{"compound": "InGaZnO₄ in the amorphous phase", "system": "O atom (bonded to 1 In, 1 Ga and 1 Zn; 2.95 Å from the defect) at interstitial H (charge +1; as a hydroxyl; nearest metals Zn at 2.3 Å, Zn at 2.4 Å, Zn at 2.5 Å, In at 2.5 Å and In at 2.7 Å)", "method": "r2SCAN", "remark": "such values missed their lab check; a learned potential made the glass", "quadrupole coupling C_Q of ¹⁷O [MHz]": 4.37, "field-gradient asymmetry η": 0.64}